{"compound": "trigonal Ti₃TaAl₂C₂", "space_group": "P3m1", "method": "PET-MAD-S 1.6 (machine-learned potential)", "volume [Å³ per atom]": 14}
{"compound": "monoclinic Zn₇SeS₅Te", "space_group": "Cm", "method": "r²SCAN", "volume [Å³ per atom]": 21}
{"compound": "In4N2PAs", "space_group": "I-4", "method": "r²SCAN", "volume [Å³ per atom]": 21}
{"compound": "rhombohedral Rb₄MgP₂", "space_group": "R-3m", "method": "r²SCAN", "volume [Å³ per atom]": 41}
{"compound": "AlScIrPt", "space_group": "F-43m", "method": "r²SCAN", "volume [Å³ per atom]": 15}
{"compound": "beta-Al2TiO5", "space_group": "Cmcm", "system": "+2% uniaxial strain along [001]", "method": "r²SCAN", "volume [Å³ per atom]": 10}
{"compound": "rhombohedral ordered Sc₀.₅In₀.₅N", "space_group": "R-3m", "system": "+0.8% biaxial strain in the (0001) plane", "method": "PBEsol", "volume [Å³ per atom]": 12}
{"compound": "tetragonal ordered Ge₀.₁₂₅Si₀.₈₇₅", "space_group": "P-4m2", "method": "PET-OMAD-S (machine-learned potential)", "volume [Å³ per atom]": 20}
{"compound": "tetragonal CoIrAg", "space_group": "I4mm", "method": "HSE06", "volume [Å³ per atom]": 15}
{"compound": "HfCoCuSi2", "space_group": "I-4m2", "method": "AM05", "volume [Å³ per atom]": 13}
{"compound": "tetragonal Cd₃TiRh₄", "space_group": "P4/mmm", "method": "r2SCAN+D3(BJ)-ATM", "volume [Å³ per atom]": 16}
{"compound": "monoclinic Li₂MgSnTe₄", "space_group": "P2/m", "method": "HISS", "volume [Å³ per atom]": 27}